First-principles data

crystal  symmetry  case  theory  static permittivity, as AMSET was given it  polar phonon's effective energy [meV]
MgTe  R3̄m, #166  temperature: 900, bands: hse06, carriers: electrons, doping: 19  phonons at Γ and the response to a field (r2SCAN+rVV10)  18.4  32
Cu₉Sc₅Se₁₂  Cm, #8  temperature: 300, bands: hse06, carriers: electrons, doping: 19  phonons at Γ and the response to a field (r2SCAN+rVV10)  20.9  30
Si₃As₂S₃  Imm2, #44  temperature: 300, carriers: holes, doping: 19  phonons at Γ and the response to a field (r2SCAN+rVV10)  9.8  43
LiZr₃Co₃SnBi₂  P3m1, #156  temperature: 900, bands: hse06, carriers: holes, doping: 19  phonons at Γ and the response to a field (r2SCAN+rVV10)  30.0  33
CsInSb₄  Pnma, #62  temperature: 300, bands: hse06, carriers: electrons, doping: 19  phonons at Γ and the response to a field (r2SCAN)  11.9  11
AgInTe2  Pna21  temperature: 900, bands: hse06, carriers: holes, doping: 19  phonons at Γ and the response to a field (r2SCAN+rVV10)  11.3  19
CuBeAuGeTe4  I-4  temperature: 600, bands: hse06, carriers: electrons, doping: 19  phonons at Γ and the response to a field (r2SCAN+rVV10)  16.9  21
ordered Cd₀.₅Zn₀.₅Sb  P2₁/c, #14  -  phonons at Γ and the response to a field (r2SCAN)  30.0  12
AgCu₂PSe₄  I4̄2m, #121  temperature: 600, bands: hse06, carriers: holes, doping: 19  phonons at Γ and the response to a field (r2SCAN)  13.3  21
SrLa2C6  P21/c  temperature: 900, bands: hse06, carriers: electrons, doping: 19  phonons at Γ and the response to a field (r2SCAN)  22.6  41
SiS  Cmc2₁, #36  -  phonons at Γ and the response to a field (r2SCAN+rVV10)  9.5  21
ordered Mg₀.₇₅Cd₀.₂₅Sb  P2₁, #4  temperature: 300, bands: hse06, carriers: electrons, doping: 19  phonons at Γ and the response to a field (r2SCAN+rVV10)  20.2  18